| Compound | Symmetry | Case | Theory | Remark | Result |
|---|---|---|---|---|---|
| PtCo3Al | Imm2, no. 44 | - | EAM (force field) | doubtful: it relaxed to a cell whose proportions differ from the given one's by over 8% | shear modulus (Hill average) 47.73 GPa; Young's modulus (Hill average) 130.5 GPa; Poisson's ratio (Hill average) 0.367; longitudinal speed of sound in a polycrystal 4.669 km/s; transverse speed of sound in a polycrystal 2.139 km/s; elastic Debye temperature 307.6 K |
| TiNi6Ga | P4/mmm, no. 123 | +5.4% shear, axes [100] and [001] | HSE06 | - | density of states within about 0.2 eV of the Fermi level 0.479 states/eV per atom; energy relative to the unstrained cell 13.48 meV/atom; shear stress 7.136 GPa |
| Cd2ZnS2Te | P3m1, no. 156 | - | r²SCAN | - | energy of formation -0.65 eV per atom |
| TaW3Se6Te2 | P-6m2, no. 187 | - | r2SCAN+D3(BJ) | - | volume 21.9 Å³ per atom |
| SrCaPd2O6 | Amm2, no. 38 | -2.4% [010] uniaxial strain | PBEsol | doubtful | mean electron mass 1.50 electron masses |
| D019 Mn3Ga | - | - | MACE-MPA-0 (machine-learned potential) | - | energy of formation -0.07 eV per atom |
| Ru6CoAu | Pm-3, no. 200 | - | r²SCAN | - | density 12.68 g/cm³; mean distance to the nearest neighbour 2.437 Å; lattice constant a 4.834 Å; mean distance from the Au site to its 12 nearest neighbours 2.718 Å |
| Nb5Pb | Cmmm, no. 65 | +1.2% shear, axes [001] and [100] | PET-MAD-S 1.6 (machine-learned potential) | - | energy relative to the unstrained cell 0.383 meV/atom; shear stress 0.576 GPa |